## RbFeI3 [P63/mmc], ↑↑ spin arrangement
LDA (VWN) results
DOS within ~0.4 eV of E_F: 0.715 states/eV per atom
spin polarisation near the Fermi level: -88.52 %
maximum atom-resolved spin moment: 3.342 μB

## Hf5CrN6 [C2/m]
PBEsol results
remark: not the ground state
DOS within ~0.4 eV of E_F: 0.401 states/eV per atom
spin polarisation near the Fermi level: 12.70 %
modulus of rigidity (Hill average): 156.0 GPa
VRH-averaged elastic modulus E: 393.5 GPa
maximum atom-resolved spin moment: 2.029 μB
ν_VRH: 0.262

## TiMo3S6Te2 [P3m1]
HSE06+D3(BJ) results
DOS within ~0.4 eV of E_F: 0.131 states/eV per atom

## W3MoSi8 [Cmmm]
TPSS results
DOS within ~0.4 eV of E_F: 0.126 states/eV per atom

## Hf2TaWNi2Si6 [Cm]
LAK results
remark: doubtful: the average over energy may be far from the value at the Fermi level itself, and can even change the other way
DOS within ~0.4 eV of E_F: 0.428 states/eV per atom

## Hf5ZrSe8 [P1], +0.5% strain applied along the [001] axis
MVS results
DOS within ~0.4 eV of E_F: 0.441 states/eV per atom

## AuNiF6 [P-3]
MS0 results
DOS within ~0.4 eV of E_F: 0.237 states/eV per atom
spin polarisation near the Fermi level: -15.69 %
maximum atom-resolved spin moment: 1.567 μB

## Nb5Ge3 [I4/mcm]
BEEF-vdW results
DOS within ~0.4 eV of E_F: 0.460 states/eV per atom